Simulation summary

At the PBEsol ΔSCF estimate level, YSBr (space group Pmmn) shows an estimated depth of Ce³⁺'s 5d level below the conduction band of 0.44 eV.